nitrogen-on-oxygen substitutional defect in amorphous indium-gallium-zinc oxide (In:Ga:Zn molar ratio of 10:1:1), charge 0, with N bonded to Ga at 1.87 Å, In at 2.18 Å, In at 2.23 Å, In at 2.35 Å / DFT-r2SCAN (remark: a learned potential made the glass) / Bader charge of that N: -1.27 e
N on O's site in amorphous InGaZnO4 (cooled at 270 K/ps), charge 0, with N bonded to Ga at 1.86 Å, Ga at 1.97 Å, In at 2.15 Å / DFT-r2SCAN (remark: a learned potential made the glass) / Bader charge of that N: -1.17 e
N on O's site in amorphous In-Ga-Zn oxide (In:Ga:Zn = 2:2:1), charge 0, with N bonded to Ga at 1.92 Å, In at 2.10 Å, In at 2.11 Å / DFT-r2SCAN (remark: a learned potential made the glass) / Bader charge of that N: -1.13 e
nitrogen-on-oxygen substitutional defect in amorphous indium-gallium-zinc oxide (In:Ga:Zn molar ratio of 5:1:3), q = 0, N bound to Zn (1.87 Å), In (2.07 Å) and In (2.10 Å) / DFT-r2SCAN (remark: a learned potential made the glass) / Bader charge of that N: -1.11 e
substitutional N on the O site in amorphous In-Ga-O (In:Ga = 2:1), q = 0, N bound to Ga (1.91 Å), In (2.11 Å) and In (2.14 Å) / DFT-r2SCAN (remark: a learned potential made the glass) / Bader charge of that N: -1.12 e
nitrogen-on-oxygen substitutional defect in amorphous indium-gallium-zinc oxide (In:Ga:Zn molar ratio of 4:1:1), charge 0, with N bonded to Ga at 1.97 Å, In at 2.15 Å, In at 2.25 Å, In at 2.55 Å / DFT-r2SCAN (remark: a learned potential made the glass) / Bader charge of that N: -1.25 e
substitutional N on the O site in amorphous In-Ga-O (In:Ga = 1:2), q = 0, N bound to Ga (1.87 Å), In (2.07 Å) and In (2.14 Å) / DFT-r2SCAN (remark: a learned potential made the glass) / Bader charge of that N: -1.14 e
substitutional N on the O site in amorphous In-Zn-O (In:Zn = 1:2), charge 0, with N bonded to Zn at 1.93 Å, In at 2.22 Å, In at 2.28 Å, In at 2.38 Å / DFT-r2SCAN (remark: a learned potential made the glass) / Bader charge of that N: -1.21 e